First-principles data

an O vacancy near the interface of amorphous HfO2 on amorphous Al2O3, 3.0 Å into the amorphous Al2O3 from interface 1, at a site bonded to 3 Al by HSE06 (remark: one site in one model; a metastable level; not converged with the cell's size; this method missed its lab check; includes rebonding) → vertical CTL (+1 → 0) referenced to the VBM of a-HfO2 5.38 eV, lattice relaxation energy following the vertical +1 → 0 transition 1.49 eV, vertical CTL (0 → +1) referenced to the VBM of a-HfO2 2.11 eV, lattice relaxation energy following the vertical 0 → +1 transition 1.79 eV, mass-weighted atomic displacement on charge capture or emission, ΔQ (+1/0) 15.4 amu^½ Å